At the PET-OMat-S (machine-learned potential) level, Al<sub>5</sub>Ni<sub>4</sub>Ti [No. 123] shows a formation energy per atom of -0.61 eV/atom.
At the r²SCAN level, PtCaCN [No. 129] shows a mean density of states in a window of roughly ±0.2 eV centred on E<sub>F</sub> of 0.197 states/eV per atom.
According to PET-OMAD-S (machine-learned potential), wolframite-type MgWO4 [P2/c] (+1% biaxial strain in the (001) plane) has a softest optical mode frequency at q = 0 (negative if unstable) of 93.45 cm-1.
According to r²SCAN, ordered In<sub>0.25</sub>Ga<sub>0.75</sub>N [No. 25] has a formation energy per atom of -0.47 eV/atom.
At the r²SCAN level, Ag<sub>3</sub>LiNa<sub>2</sub>C<sub>6</sub> [No. 155] (+0.75% uniaxial strain along [11-20]) shows an energy difference ΔE with respect to the unstrained lattice of 0.042 meV per atom and a uniaxial stress (tension positive) of 0.093 GPa.
According to HSE12, HfScMg [No. 156] has a stiffness matrix element C13 of 13.54 GPa, a stiffness matrix element C33 of 152.7 GPa, a stiffness matrix element C44 of 36.94 GPa, a ν (Hill average) of 0.210, a polycrystalline P-wave velocity of 4.624 km/s and a shear sound speed (polycrystalline) of 2.802 km/s.
According to PBEsol+D3(BJ), zincblende aluminium nitride (+4.5% uniaxial strain along [001]) has an energy difference ΔE with respect to the unstrained lattice of 12.04 meV per atom and a uniaxial stress (tension positive) of 9.091 GPa.
According to PET-MAD-S 1.6 (machine-learned potential), cubic Laves phase Co<sub>2</sub>Ti (+1% biaxial strain in the (110) plane) (remark: without LO-TO splitting) has a highest optical phonon frequency at Γ of 390 cm-1.
At the LDA level, Pt<sub>2</sub>V<sub>2</sub>S<sub>6</sub>TeSe [No. 8] shows a net magnetic moment μ of 0.15 μ_B/atom.
At the MACE-MPA-0 (machine-learned potential) level, K2AcLaO4 [P2/m] shows a modulus of rigidity (Hill average) of 33.49 GPa, an isotropic Young's modulus in the Voigt–Reuss–Hill (VRH) scheme of 84.23 GPa, a ν (Hill average) of 0.258, a polycrystalline P-wave velocity of 4.406 km/s, a shear sound speed (polycrystalline) of 2.518 km/s and a Debye temperature (elastic) of 307.1 K.
According to HISS, RhCu5 [P2/m] has a mean density of states in a window of roughly ±0.4 eV centred on E<sub>F</sub> of 0.256 states/eV per atom.
At the PBEsol level, CaBiSbTiO<sub>6</sub> [No. 146] shows a conduction-band effective mass of 1.38 m_e.